1. tungsten cluster (n = 4) on a bare monoclinic-phase WO3(001) substrate, most stable configuration found, no reaction with the surface: r2SCAN+rVV10 (remark: this method missed its lab check; may include a change of the surface itself; an atom lies within the surface; includes a change of depth between the clusters; rests on an intact structure that is metastable against reacting with the surface) energy required to break up into separate 2- and 2-atom clusters on the surface 0.54 eV